Simulation summary

DD-PBE0 on HSE06 geometries predicts that Zn on Ga's site next to Zn on Ga's site in InGaZnO4 (P2/m) (Ga and Zn ordered in rows, charge +1, spin 3/2, about Cs symmetry, nucleus: In with 6 O at 2.15 to 2.23 Å, 6.59 Å from the atom with the most spin) has a NQCC of ¹¹⁵In of 181 MHz and a spin density integrated over the atom's Voronoi cell of -0.001 electrons. DD-PBE0 on HSE06 geometries predicts that a F–Mg defect pair (F$_\text{O}$–Mg$_\text{In}$) in bixbyite diindium trioxide (charge +1, spin 1/2, on the In site with 6 O at a mean 2.18 Å, about C1 symmetry, nucleus: In with 6 O at 2.12 to 2.29 Å, 2.29 Å from the atom with the most spin) has a NQCC of ¹¹⁵In of 178 MHz and a spin density integrated over the atom's Voronoi cell of -0.005 electrons.